Simulation summary

According to TPSS, intermetallic W3Mo (#10) (+1.5% strain applied along the [100] axis) has a mean density of states in a window of roughly ±0.2 eV centred on EF of 0.479 states/eV per atom.
At the TPSS level, intermetallic RuNiAl2 (#123) (applied [100]–[001] shear of +3%) shows a mean density of states in a window of roughly ±0.2 eV centred on EF of 0.343 states/eV per atom and an average vF of 5.350 10⁵ m/s.
At the GGA-PBEsol level, Hf3Zr2N5 (R-3m) (+1% uniaxial strain along [1-100]) shows a mean density of states in a window of roughly ±0.2 eV centred on EF of 0.323 states/eV per atom, a ΔE vs. the undeformed cell of 1.243 meV per atom and a uniaxial normal stress (compression negative) of 3.562 GPa.
At the revTPSS level, intermetallic Zr3Mn3Sn2 (#187) (at the lattice parameters of Ti3Mn3Sn2) shows a mean density of states in a window of roughly ±0.2 eV centred on EF of 1.015 states/eV per atom, a degree of spin polarisation around EF of -14.06 % and a maximum site-projected spin moment of 2.608 μB.
At the LDA level, ReTaS3Se (#156) shows a mean density of states in a window of roughly ±0.2 eV centred on EF of 0.736 states/eV per atom and a maximum site-projected spin moment of 0.000 μB.
According to LDA, intermetallic Cu4CoNiSn2 (#38) (+1.2% strain applied along the [001] axis) has a mean density of states in a window of roughly ±0.2 eV centred on EF of 0.570 states/eV per atom, a ΔE vs. the undeformed cell of 0.812 meV per atom and a uniaxial normal stress (compression negative) of 1.670 GPa.
In experiments on CoFe (Pm-3m), the ordered moment is 3.05 μB (ordered CsCl type, for Fe, approximate). According to r²SCAN, B2 CoFe has a mean density of states in a window of roughly ±0.2 eV centred on EF of 0.321 states/eV per atom, an average vF of 6.999 10⁵ m/s, a degree of spin polarisation around EF of -19.29 % and a maximum site-projected spin moment of 3.077 μB.
At the RPBE level, the tantalum niobium carbide TaNbC (#156) ((10-10) plane strained biaxially by +3%) (remark: doubtful: the k-mesh, or the interpolation on it, may be too coarse) shows a mean density of states in a window of roughly ±0.2 eV centred on EF of 0.318 states/eV per atom.
According to GGA-PBEsol, RuCoSi2 (P21) (+1.2% shear strain between [010] and [100]) has a mean density of states in a window of roughly ±0.2 eV centred on EF of 0.602 states/eV per atom, a degree of spin polarisation around EF of -12.36 %, a maximum site-projected spin moment of 0.555 μB, a ΔE vs. the undeformed cell of 0.636 meV per atom and a shear component of the stress tensor of 1.398 GPa.
At the rev-vdW-DF2 level, TaWS4 (P-6m2) (+3% biaxial strain in the (0001) plane) shows a mean density of states in a window of roughly ±0.2 eV centred on EF of 0.441 states/eV per atom, a ΔE vs. the undeformed cell of 26.83 meV per atom and an avg. in-plane stress (+ = tension) of 7.355 GPa.
According to GGA-PBEsol, antiperovskite InTi3C has a mean density of states in a window of roughly ±0.2 eV centred on EF of 0.674 states/eV per atom.
According to GGA-PBEsol, rock-salt HfN (Fm-3m) (-1.5% biaxial strain in the (001) plane, other dimensions held) has a mean density of states in a window of roughly ±0.2 eV centred on EF of 0.291 states/eV per atom, an average vF of 11.16 10⁵ m/s, a ΔE vs. the undeformed cell of 13.10 meV per atom and an avg. in-plane stress (+ = tension) of -12.71 GPa.